InAl3As3Sb (Ima2, #46) was studied in PBEsol, where its CBM effective mass equals 0.08 mₑ.
Pb2PTaO6 (Amm2, #38) was studied in PBEsol, where its CBM effective mass equals 0.48 mₑ.